Simulation summary

formula  system  method  E_kin,⊥ of the W atom at 162.07 fs [eV]  E_kin,⊥ of the W atom at 209.6 fs [eV]  E_kin,⊥ of the W atom at 264.87 fs [eV]
initially bare W(110), then modified (added H: 3.5 per nm²)  recoil ejection of W from the surface, kick along the outward normal to the W atom, which has 10 W-W and 1 W-H bonds to the surface and lies 1.06 Å below the highest atom, 0.85 nm² cell at 0 K, one trajectory after a recoil of 11.21 eV  r2SCAN molecular dynamics  1.31  0.88  0.69